Computed values

bixbyite In2O3 in Ia-3, substitutional ruthenium impurity at the indium site (Ru_In) (site 1 of 2), 1 in every 16 substituted by TM -> net spin moment of the cell 1.073 μB, largest spin moment on one atom 0.906 μB
orthorhombic VMgO3 in Cmcm, substitutional gold impurity at the vanadium site (Au_V), 16.7% Au doping by r2SCAN -> net spin moment of the cell 2 μB, largest spin moment on one atom 0.753 μB
Li2MgCoF6 in R3, Na substituting for Li (6-fold site), 1 in 8 by r2SCAN -> net spin moment of the cell 12 μB, largest spin moment on one atom 2.695 μB
cubic AuYBa2O6 in Fm-3m, neutral yttrium vacancy defect (Vac_Y), 40-atom supercell by r2SCAN+rVV10 -> net spin moment of the cell 3 μB, largest spin moment on one atom 0.358 μB